When the reaction SiH3* → SiH2* + H* (decomposition of an adsorbed fragment; the group's H moves to a surface Si atom that is three or more bonds from its site, and its Si atom bonds to a surface Si atom that is two bonds from its site) at the two atoms of one dimer (Si-SiH3 and Si-H) on otherwise clean Si(001)-2×1 (2.36 nm² cell) is calculated with rev-vdW-DF2//r2SCAN+rVV10 (remark: r2SCAN+rVV10 missed its lab check on barriers; a bare dimer is flat rather than buckled in some state; a spin crossing wasn't calculated), the forward activation energy is 1.07 eV and the reverse reaction barrier is 1.42 eV. When the reaction O-H* + RuO4 → O-RuO3(OH)* on alpha-cristobalite SiO$_2$(101) with 4.9 surface hydroxyls per nm² present as single silanols (1.63 nm² periodic slab model) is calculated with ωB97M-V//r2SCAN+rVV10 (remark: r2SCAN+rVV10 missed its lab check on barriers), the activation barrier from the adsorbed state is 1.51 eV and the transition-state energy referenced to the reactants at infinite separation is 1.09 eV.